DFT results

When the reaction Al(C2H5)I2* → AlI2* + C2H5* on Al-terminated D0₂₃-ZrAl3(110) is calculated with rev-vdW-DF2 (remark: the saddle has no imaginary mode on a rigid slab), the dTS(Al-C), breaking bond is 2.82 Å, the net charge on the adsorbate at the saddle point (Bader partitioning) is -1.34 e and the zero-point energy contribution to the forward activation barrier is -0.02 eV. We ran r2SCAN+rVV10 on a zero-bias junction of FE ZrO2(001) (Pca2_1) with N-terminated TiN(111) on both sides (abrupt monodomain MFM stack, ferroelectric of 8 cation layers, rs-TiN strained to its lattice, P with respect to cubic fluorite) (remark: not checked against measurements; an electrode reconstructed) and found that its out-of-plane E-field in the film (negative if depolarizing) is 9.1 MV/cm. We ran optB88-vdW//rev-vdW-DF2 on Ni(acac)2 adsorbed on Al/Ni-terminated NiAl(110) precovered with 4.9 C2H5 per nm² (1.64 nm² cell, acac: acetylacetonate) (remark: the same calculation in rev-vdW-DF2 missed its lab check on clean surfaces; it binds differently on the clean surface) and found that its change in adsorption energy relative to the clean surface (positive = weaker binding) is 0.98 eV. We ran DD-RSH-CAM on Mo_{i} in orthorhombic Sb2Se3 in Pnma, #62 (remark: a lower state may be missing; a charge may not be stable; a further charge may be stable; this method missed its lab check) and found that its q_max (stable charge states) is 5 e and its lowest charge state that is stable is -4 e. When Y_{In} in InN (neutral defect, directionally averaged) is calculated with PBEsol (partly with r2SCAN force constants) + T-matrix and Boltzmann transport (remark: the same calculation in r2SCAN missed its lab check; the host's gap nearly or wholly closes in this functional), the critical defect concentration for a 10% drop in κL at room temperature is 2.7e+19 cm⁻³ and the critical defect concentration for a 50% drop in κL at room temperature is 4e+20 cm⁻³. When Al_{Ga}–Fe_{Ga} in GaN (charge 0, spin 5/2, about C1 symmetry, nucleus: Ga with 4 N at 1.94 to 1.96 Å, 3.17 Å from the atom with the most spin) is calculated with hybrid DFT (HSE06) (remark: the isotropic part lacks core polarization), the Fermi contact term for ⁶⁹Ga is 6.12 MHz and the dipolar hyperfine coupling T(⁶⁹Ga) (A∥ = A_iso + 2T) is 0.94 MHz. When substitutional In on the Ta site 0.6 Å below the N-terminated ε-TaN(10-11) surface (indium relaxes away from the ideal site) is calculated with rev-vdW-DF2 (remark: this method missed its lab check on pure metals; reference state: metastable, as a structure with a displaced host atom lies lower), the solute segregation energy (zero at the corresponding site 3.7 Å deep, negative where this site is more stable) is -4.00 eV. When an O atom (bonded to 3 In and 1 Zn; 2.91 Å from the defect) at interstitial H (charge -1; as a hydroxyl; nearest metals Ga at 2.3 Å, Zn at 2.6 Å, In at 2.7 Å, Ga at 2.8 Å and In at 2.8 Å) in amorphous phase of In-Ga-Zn-O with 3:1:2 cation stoichiometry is calculated with DFT (r2SCAN) (remark: such values missed their lab check; a learned potential made the glass; it may ionize in a larger cell; metals trap two of the electrons, and in HSE06 such forms are almost never as stable as charge +1), the ¹⁷O C_Q is -3.06 MHz and the quadrupole asymmetry parameter η is 0.32. We ran PBEsol ΔSCF on HSE06 geometries on a Si atom (bonded to 3 Si at 2.30 to 2.42 Å; 2.5 Å from the defect's centre; 2.3 Å into the Si from the interface) at a Si vacancy with added 2 H (charge -1; spin moment 1 μB; 3.4 Å into the Si from the interface) in a stack of model 3 of the SiO2/Si(001) interface (remark: atoms' shifts narrowly missed their lab check; one small model of the interface; the mean of any spin-split line; the frozen core made Si's shifts 12% too large in test molecules) and found that its EB(Si 2p, with defect) − EB(Si 2p, same atom without defect) is -0.83 eV. When the reaction O-H* + O-In(OH)2* → (O)2In(OH)* + H2O (condensation; following O-H* + InMe3 → O-InMe2* + CH4 and then O-InMe2* + H2O → O-InMe(OH)* + CH4 and then O-InMe(OH)* + H2O → O-In(OH)2* + CH4; the grafted In is bonded to one O and one OH of the surface) on a-SiO2 at a surface coverage of 4.1 OH/nm² (slab area 1.45 nm² per cell) is calculated with r2SCAN+rVV10 (remark: one patch of a glass that a learned potential made), the calculated initial band gap Eg of the thin slab with its surface states is 4.92 eV, the calculated gap between the highest occupied and lowest unoccupied levels of the thin slab at the transition state (surface states included) is 4.98 eV and the calculated final-state band gap Eg of the thin slab (with surface states, without any gas-phase product) is 4.52 eV. We ran r2SCAN+rVV10//rev-vdW-DF2 on CHC* → C2* + H* on the Sc/Si-terminated ScSi(010) surface (lattice constants c < a < b) (remark: not checked against measurements) and found that its reaction energy E_rxn, non-interacting separate adsorbates is -0.22 eV. We ran r2SCAN+rVV10//rev-vdW-DF2 on the elementary step SiI2OCH(CH2N(CH3)2)(CH3)* → SiI2* + dmap* on Ni/Si-terminated NiSi(010), axis setting b < a < c (dmap: 1-dimethylamino-2-propoxide) (remark: not checked against measurements; the surface itself rearranges) and found that its reaction energy E_rxn, non-interacting separate adsorbates is -0.75 eV. We ran rev-vdW-DF2 + harmonic transition-state theory on out-diffusion of H at the C54-TiSi2(131) surface terminated by both Si and Ti (axes a < b < c, the most weakly bound atom of an adsorbed layer of 9.5 H atoms/nm² (7 per cell), with the others left on the surface, from its most stable site 2.15 to 4.3 Å deep to that up to 2.15 Å deep, no tunneling) (remark: not checked against measurements) and found that its base-10 logarithm of the rate constant in s⁻¹ at 200 °C is 8.0, its base-10 logarithm of the rate constant in s⁻¹ at 300 °C is 8.9 and its base-10 logarithm of the rate constant in s⁻¹ at 400 °C is 9.6. When bulk AlN (P63mc) in which germanium occupies 2.78% of the aluminum positions (impurity density 1.3×10²¹ cm⁻³) (periodic dopants in the neutral charge state, lattice vectors of the r2SCAN-relaxed undoped host, spin-orbit effects omitted) is calculated with DFT (r2SCAN) (remark: not checked against measurements), the calculated mean in-gap impurity-band position ⟨EIB⟩ − E_VBM (minority spin) is 4.68 eV, the calculated lower edge of the spin-down (minority) in-gap impurity band relative to EV is 4.34 eV, the calculated minority-spin in-gap impurity band maximum above the valence band edge is 4.81 eV, the occupancy of the minority-spin in-gap impurity band is 0.0 %, the in-gap IB weight on Ge (minority spin, ↓) is 33 % and the contribution of the atoms neighboring Ge to the minority-spin in-gap impurity band is 46 %. We ran r2SCAN-D4//ωB97X-D3(BJ) on the gas-phase dissociative electron attachment e⁻ + W(PF3)4 → W(PF3)3⁻ + PF3 (remark: not checked against measurements) and found that its thermochemical threshold at 0 K is -0.41 eV. We ran DFT (r2SCAN) on an extra Ni atom in amorphous HfSiO4 (charge +1, Fermi level at mid-gap, mean over cells' lowest sites) (remark: not checked against measurements; a learned potential made the glass) and found that its E_sol (ref. bulk Ni) is 0.98 eV and its solution energy referenced to the isolated Ni atom is -3.61 eV. When P on Si's site with added H near the interface of nitrided SiO2 on the polar faces of 4H-SiC (3.3 Å into the 4H-SiC from interface 1, the Si face, (0001), of 4H-SiC against nitrided SiO2) is calculated with DFT (r2SCAN) (remark: one site in one model; the passivant doesn't stay bonded at the defect; not checked against measurements), the ΔEr for passivation at EF = (Ec + Ev)/2 of 4H-SiC (atoms exchanged with H2 molecules, negative = exothermic) is 1.30 eV. When a Si atom (in Cl3Si; bonded to 3 Cl, and to 3 Pd of the surface) of reacted SiCl4 (split into Cl3Si (on Pd) and Cl (on Pd)) on pristine palladium (111) substrate (surface coverage 0.95 nm⁻²) is calculated with RPBE ΔSCF on r2SCAN+rVV10 geometries (remark: its lab check passed, but had no case like this; other products may be lower), the EB(Si 2p3/2) (EF = 0, calibrated to one experimental line) is 101.04 eV. When one He atom in amorphous Na2Si2O5 (at one cell's bottleneck, in a ring of 3 Na, 2 Si and 5 O atoms, centred 1.96 Å from the nearest atom of the undisturbed glass, closest contact He to Na 2.12 Å) is calculated with rev-vdW-DF2 on r2SCAN+rVV10 geometries (remark: not checked against measurements; a learned potential made the glass), the gas permeation barrier, taken as the maximum insertion energy along the easiest path through the glass with respect to the free gas is 0.48 eV and the ETS − E_min for diffusion (TS: highest point of the easiest path through the glass, min: lowest-energy site) is 0.51 eV. When a C atom (bonded to 2 C and F, and to W of the surface; one of 2 alike) of intact adsorbed hexafluorobutadiene on pristine tungsten (110) substrate (surface coverage 0.88 nm⁻²) is calculated with PBEsol ΔSCF on r2SCAN+rVV10 geometries (remark: not checked against measurements; at best metastable, as a reacted form is lower), the core-level C 1s binding-energy shift (relative to C bonded to 2 C and F in gaseous C4F6, after adding the adsorbate-free surface's work function) is -3.17 eV. When the reaction CF2C(O)CC(CF3)O* → CF3C(O)CC(CF)O* + F* on Rh(100) is calculated with optB88-vdW//rev-vdW-DF2 (remark: the same calculation in rev-vdW-DF2 missed its lab check), the ETS − EIS, with the adsorbed reactant as initial state is 0.44 eV. We ran harmonic transition-state theory on optB88-vdW//rev-vdW-DF2 on the decomposition Al(CH3)3I* → Al(CH3)2I* + CH3* on CuAl(001) in its η2 phase (Al/Cu-terminated, axes b < c < a) (remark: the same calculation in rev-vdW-DF2 missed its lab check on barriers) and found that its log10 k_fwd (s⁻¹) at 200 °C is 9.9, its log10 k_fwd (s⁻¹) at 300 °C is 10.5, its log10 k_fwd (s⁻¹) at 400 °C is 10.9 and its lg(k_rev/s⁻¹) at 300 °C, site-normalised, unit coverages is 3.9. We ran r2SCAN+rVV10 on rescaled rev-vdW-DF2 geometries on Si/Ti-terminated TiSi(210) with one Si atom 0.7 Å below the surface replaced by Ir (axes b < c < a) (remark: the same calculation in rev-vdW-DF2 missed its lab check on pure metals) and found that its E_f(Ir_Si) with respect to solid Ir and Si is 0.42 eV and its solute segregation energy (zero at the corresponding site 5.0 Å deep, negative where this site is more stable) is -0.28 eV. When the splitting of surface-bound SiH4 into surface-bound SiH3 and H on the Co/Si-terminated (100) face of CoSi already carrying 13.7 adsorbed silicon atoms per square nanometer (cell cross-section 1.17 nm^2) is calculated with optB88-vdW//rev-vdW-DF2 (remark: the same calculation in rev-vdW-DF2 missed its lab check on clean surfaces' barriers), the ETS − EIS, with the adsorbed reactant as initial state is 0.79 eV, the activation barrier for the back reaction starting from separately adsorbed products is 1.80 eV and the transition-state energy referenced to the vapour-phase reactant is 0.46 eV.